According to MACE-MPA-0 (machine-learned potential), TiHfPbCaO6 (Pm) (pressurized to 6 GPa) has a volume of 13 Å³ per atom.